Simulation summary

With PW91, we obtain for trigonal PtCuAl3 [No. 156] (in the NiCuAl3 lattice) a D(E) averaged from about 0.2 eV below to about 0.2 eV above EF of 0.196 states/eV per atom.